First-principles data

* xenotime ytterbium orthophosphate: RPBE magnetic moment 0.17 μ_B/atom